formula & space group & method & result \\
\hline
LaRhAg & Cmcm & r2SCAN & plasma frequency 3.43 eV; rms Fermi velocity 4.45 ×10⁵ m/s; resistivity times mean free path 20.2 ×10⁻¹⁶ Ω m²; lowest plasma frequency 2.69 eV; highest plasma frequency 4.24 eV; resistivity times mean free path along best axis 14.8 ×10⁻¹⁶ Ω m² \\
C$_{13}$H$_{17}$NO$_{3}$ & P-1 & r²SCAN+rVV10 & electrons per atom (filled shells, C 2p) 2.8; band centre from the valence band top (filled shells, C 2p) -4.78 eV; electrons per atom (filled shells, H 1s) 0.7; band centre from the valence band top (filled shells, H 1s) -5.54 eV; electrons per atom (filled shells, O 2p) 4.7; band centre from the valence band top (filled shells, O 2p) -2.82 eV \\
Sc$_{2}$IrPt & Fm-3m & r2SCAN & states at the Fermi level 0.50 per eV per atom \\
RbBrF$_{6}$ & R-3m & r2SCAN & mean Bader charge (Rb) 0.94 e; mean Bader charge (Br) 2.42 e; mean Bader charge (F) -0.56 e \\
Ca$_{3}$Ag$_{2}$ & Immm & r2SCAN & plasma frequency 4.68 eV; rms Fermi velocity 5.90 ×10⁵ m/s; resistivity times mean free path 14.4 ×10⁻¹⁶ Ω m²; lowest plasma frequency 3.37 eV; highest plasma frequency 5.32 eV; resistivity times mean free path along best axis 11.9 ×10⁻¹⁶ Ω m² \\
Sr2NpVO6 & P21/c & r2SCAN & net magnetic moment 0.40 μB per atom \\
Sc$_{6}$Mg$_{5}$Tl & Cmmm & r2SCAN & mean Bader basin volume (Sc) 17.1 Å³; mean Bader basin volume (Mg) 26.0 Å³; mean Bader basin volume (Tl) 43.6 Å³ \\
CoAuTe$_{4}$ & C2/m & r²SCAN+rVV10 & interband ε2 (0.5 eV) 38; interband ε2 (0.75 eV) 44; interband ε2 (1 eV) 48; interband ε2 (1.25 eV) 50; interband ε2 (1.5 eV) 34; interband ε2 (2 eV) 25 \\
Sc$_{5}$MgAl$_{6}$ & Immm & r2SCAN & formation energy -0.40 eV per atom \\
CaRhPdP$_{2}$ & I-4m2 & r2SCAN & electrons per atom (filled shells, Rh 4d) 8.5; band centre from the Fermi level (filled shells, Rh 4d) -3.01 eV; electrons per atom (filled shells, Pd 4d) 9.3; band centre from the Fermi level (filled shells, Pd 4d) -4.17 eV; electrons per atom (filled shells, P 3p) 3.8; band centre from the Fermi level (filled shells, P 3p) -5.02 eV \\
SrNpIrO6 & P-31c & HSE06 & calculated band gap 1.62 eV \\
Rb2SrPuBr8 & P2/m & r²SCAN+rVV10 & hole mass (at 7° from the normal to the ab plane) 16 m_e \\